[PBEsol] AgCoBa2N in P4/mmm, tetragonal, Fe-on-Co substitution, on 1 of 6 sublattice sites (remark: doubtful: the cells may differ in a second way, such as a distortion that only some of them made, so their differences needn't come from the stated change): substitution energy E_sub = 0.32 eV
[HSE06] LuLiS2(1 0 1) surface in I4_1/amd, tetragonal, 9.5 Å thick film: γ_surf = 0.50 J m-2
[r2SCAN] ZrHf4C4N in R3m, rhombohedral, neutral native N interstitial, 40-atom cell, chemical potentials of the pure elements: E_f = 2.38 eV
[r2SCAN] Ru4NbTa3 in P4/mmm, tetragonal, Pt-on-Ru substitution (site 4 of 4), with 12.5% platinum: lattice constant a = 3.023 Å, lattice parameter c = 27.90 Å, average distance from the impurity site to the 13 nearest atoms = 2.959 Å, ΔV/V (per-atom volumes) = 0.668 %
[PBEsol] VAlGa2Mg2S6Se2 in Cm, monoclinic: V/N = 22.7 A^3/atom
[PET-OMat-S (machine-learned potential)] Zn8SeTe7 in P3m1, trigonal, neutral missing Te atom (site 1 of 7), 48-atom cell, chemical potentials of the pure elements: E_f = 3.14 eV
[r2SCAN] Sr6Si2SO in C2/m, monoclinic: formation energy from the elements = -1.29 eV atom⁻¹
[PBEsol] AlRu4Ta2Ti in P4/mmm, tetragonal: formation energy from the elements = -0.60 eV atom⁻¹
[r2SCAN] Mo2W4VTa in P-4m2, tetragonal, neutral W-on-Mo antisite, 32-atom supercell: mean radial displacement of the defect's first coordination shell (positive outward) = 0.001 Å, maximum host-atom displacement = 0.007 Å
[r2SCAN] Al2Ag2Ba in I4/mmm, tetragonal: lattice constant a = 4.482 Å, lattice parameter c = 11.90 Å
[PBEsol] AuPd4Nb5(1 0 1) surface in P4/mmm, tetragonal, 11.1 Å thick film: electron work function = 4.34 eV
[r2SCAN] Pd4La3Ca3 in C2, monoclinic, Pt-on-Pd substitution (site 1 of 3), on 1 of 12 sublattice sites: lattice constant a = 11.22 Å, length of lattice vector b = 11.46 Å, lattice parameter c = 4.162 Å, average distance from the impurity site to the 9 nearest atoms = 3.094 Å, ΔV/V (per-atom volumes) = -0.181 %
[HSE06] Ga3Pt2Sc3, (10-10)-oriented film, ~12 Å thick, indexed on the ordered crystal's axes, outermost Pt replaced by Pd: electron work function = 3.44 eV
[HSE06] Ga2In3P2As3(0 1 0) surface in Cm, monoclinic, 8.2 Å thick film: E_vac − E_CBM = 3.67 eV
[HSE06] AlHg2CuS4 in I-4, tetragonal, In-on-Hg substitution (site 2 of 2), on 1 of 10 sublattice sites: theoretical largest gap near EF = 1.261 eV, theoretical energy separation between the highest filled and lowest empty states = 0.000 eV
[SOGGA] Ta5HfC6 in P4/mmm, tetragonal, Si-on-C substitution (site 3 of 4), on 1 of 24 sublattice sites: density of states N(E) averaged over approximately EF ± 0.4 eV = 0.301 states/eV per atom
[MACE-MPA-0 (machine-learned potential)] Ca2Pt3NiSi4 in P-4m2, neutral Si vacancy (site 3 of 3), 30-atom cell, from the pure elements: E_f = 2.14 eV
[mBEEF] GaCuIn2 in P4/mmm, tetragonal (remark: doubtful: it includes the strain energy of another functional's geometry): E_mix (ref. In3Ga and Cu3Ga, both Pm-3m) = 162.9 meV atom⁻¹
[TM] NbS in P3m1, trigonal: density of states N(E) averaged over approximately EF ± 0.4 eV = 0.616 states/eV per atom
[r2SCAN] β-TiAl2O5 in Cmcm, orthorhombic, Ni-on-Al substitution, on 1 of 12 sublattice sites: substitution energy E_sub = 6.46 eV
[HSE06+D3(BJ)] Pt5S4Se3Te3 in P1, triclinic, As-on-S substitution (site 4 of 4), on 1 of 8 sublattice sites: substitution energy E_sub = 0.27 eV
[HISS+SOC] HfP2O6F2 in P-3m1, trigonal, atomically thin sheet, number of layers: 3: theoretical band gap = 7.85 eV
[r2SCAN+rVV10] AuY2Si2(1 0 0) surface in P4/mbm, tetragonal, 13.6 Å thick film: density of states N(E) averaged over approximately EF ± 0.2 eV = 0.466 states/eV per atom
[r2SCAN+rVV10] WTi2SeTe5 in Cm, monoclinic: lattice constant a = 6.285 Å, length of lattice vector b = 10.92 Å, lattice parameter c = 7.144 Å, volumetric mass density = 7.034 g/cm^3, mean nearest-neighbour (NN) spacing = 2.653 Å, mean bond length at the W site for 6-fold coordination = 2.702 Å
[r2SCAN] Cd4S3Se in C2/m, (010) surface, 7.7 Å film: E_vac − E_CBM = 4.73 eV
[PBEsol] W4Ta(1 0 0) surface in I4/m, tetragonal, 17.8 Å thick film: density of states N(E) averaged over approximately EF ± 0.2 eV = 0.615 states/eV per atom
[r2SCAN] Na3H2I, (100) film, about 9 Å thick (on the ordered crystal's own axes), with Rb for the outermost Na: E_vac − E_VBM = 3.79 eV
[HISS] BiRh3Mg3 in R-3m, rhombohedral: density of states N(E) averaged over approximately EF ± 0.4 eV = 0.340 states/eV per atom
[r2SCAN] La2RbCsO4 in P-6m2, hexagonal, neutral missing Cs atom, 32-atom supercell: mean radial displacement of the defect's first coordination shell (positive outward) = 0.117 Å, maximum host-atom displacement = 0.118 Å
[MACE-MPA-0 (machine-learned potential)] ZnPdSrGe2(1 0 0) surface in I-4m2, tetragonal, 4.3 Å thick film: γ_surf = 0.80 J m-2
[MACE-MPA-0+D3(BJ) (machine-learned potential)] Sr3SSe2 in Immm, orthorhombic (remark: without LO-TO splitting): highest phonon wavenumber at q = 0 (without LO–TO splitting) = 195 cm^-1
[HSE06] Zn3Hg2S3Se2 in R3m, rhombohedral, I-on-Se substitution (site 1 of 2), on 1 of 8 sublattice sites: theoretical largest gap near EF = 0.527 eV, theoretical energy separation between the highest filled and lowest empty states = 0.000 eV